DFT results

According to r²SCAN, a neutral Zn vacancy (site 3 of 4) in MgZn7O8 in C2 (32-atom cell) has a net spin magnetisation per cell of 2 μB and a maximum local spin moment of 0.346 μB.